Simulation summary

1. Cu3AsSe3S(20-1) (space group Cm), outermost layer Cu, subsurface AsSe2: r2SCAN meta-GGA work function 5.52 eV
2. Ga7Te10 (space group R32), (01-12) surface, ending in 2 Ga over Te: r2SCAN+rVV10 work function 4.13 eV
3. ScPtAl(100) (space group Pnma), outermost layer Sc, subsurface Al: r2SCAN meta-GGA work function 3.01 eV
4. ordered Na0.5Li1.5Ge(001) (space group Pnma), outermost layer half a layer of Na, subsurface Li: r2SCAN meta-GGA work function 2.70 eV
5. NbNiP2 (space group Pnma), (101) surface, ending in NiP over Ni: r2SCAN meta-GGA work function 4.68 eV
6. SrPd2Bi2(010) (space group P21/m), outermost layer SrPd2Bi2, subsurface SrPd2Bi2: r2SCAN+rVV10 work function 3.98 eV
7. Tm2Cu2In(110) (space group P4/mbm), outermost layer half a layer of Tm, subsurface 2 In: r2SCAN meta-GGA work function 3.96 eV
8. La2Te5 (space group Cmcm), (010) surface, ending in 2 Te over La: r2SCAN+rVV10 work function 5.24 eV
9. Pt5Al3(010) (space group Pbam), outermost layer Pt, subsurface Al: r2SCAN meta-GGA work function 4.83 eV
10. Sr4Sn3O10(102) (space group I4/mmm), outermost layer SnO2, subsurface SrO, SrO, SnO2 and SrO: r2SCAN meta-GGA work function 4.42 eV
11. ErMn2Si2(001) (space group I4/mmm), outermost layer Er, subsurface Si: r2SCAN meta-GGA work function 3.08 eV
12. HfZrAu2Ga2 (space group P-6m2), (10-11) surface, ending in Au over Zr: r2SCAN meta-GGA work function 4.16 eV